monoclinic HfO2 [P21/c], Mg on Hf's site next to S on O's site, charge -1, spin 1/2, on the O site with 3 Hf at a mean 2.08 Å, about C1 symmetry | PBEsol on HSE06 geometries (remark: this charge is never the stable one) | integrated spin density summed over all Hf sites: 0.06 electrons | integrated spin density summed over all Mg sites: 0.01 electrons | integrated spin density summed over all O sites: 0.48 electrons | integrated spin density summed over all S sites: 0.45 electrons
ordered Hf0.5Zr0.5O2 [#7], Mn atom occupying a Hf lattice site (Mn_Hf), polar orthorhombic phase, Hf and Zr in alternate (001) planes, charge -2, spin 5/2, about C1 symmetry | DD-PBE0 on HSE06 geometries | integrated spin density summed over all Hf sites: 0.02 electrons | integrated spin density summed over all Mn sites: 4.65 electrons | integrated spin density summed over all O sites: 0.30 electrons | integrated spin density summed over all Zr sites: 0.03 electrons